DFT results

Within r²SCAN, Fe$_2$Co$_5$Ga (Pbam, no. 55) is found to have a ΔE$_f$ of -0.08 eV/atom.

SrIn (Fdd2, no. 43) was studied in r²SCAN, where its ΔE$_f$ equals -0.57 eV/atom.

Within r²SCAN, spinel Y2MgS4 (Fd-3m) is found to have a ΔE$_f$ of -2.19 eV/atom.

Within r²SCAN, Cu7Al3 (C2/m) is found to have a ΔE$_f$ of -0.20 eV/atom.

Within r2SCAN+rVV10, rucklidgeite (PbBi$_2$Te$_4$) is found to have a ΔE$_f$ of -0.33 eV/atom. When it is measured, the formation enthalpy is -168.5 kJ/mol (298 K).

Sr$_4$Zr$_4$O$_{11}$ (Pm, no. 6) was studied in r2SCANh, where its ΔE$_f$ equals -3.43 eV/atom.

Within r²SCAN, Li$_4$AlZrSi$_2$O$_8$(PO$_4$) (Cc, no. 9) is found to have a ΔE$_f$ of -2.85 eV/atom.

Within r²SCAN, MgZrNiZn$_3$ (R3m, no. 160) is found to have a ΔE$_f$ of -0.25 eV/atom.